When SrCo4In2Ge4 (space group I-42m) is calculated with r²SCAN with spin–orbit coupling, the spin splitting ΔE_VB is 32 meV, the valence-band spin-splitting coefficient α is 0.18 eV Å, the spin-orbit-induced spin splitting in the conduction band is 4 meV and the spin-splitting strength α in the conduction band is 0.10 eV Å.

We ran r²SCAN on Mg3Rh3Sn (space group R-3m) and found that its ΔH_f is -0.58 eV atom⁻¹.

We ran r²SCAN on Ta2PtAl (space group P4mm, No. 99) and found that its Pt–Al nearest-neighbor distance is 2.62 Å, its Ta–Al nearest-neighbor distance is 2.83 Å and its d_NN(Ta–Ta) is 2.84 Å.

When HfNi6Si4 (space group P-6m2, No. 187) is calculated with r²SCAN, the electric field gradient (EFG) V_zz at hafnium nuclei is -13.8 ×10²¹ V/m², the η_Q(Hf) is 0.00, the absolute value of eQV_zz/h at the hafnium nucleus is 1125 MHz and the max. NQR freq. (Hf) is 241 MHz.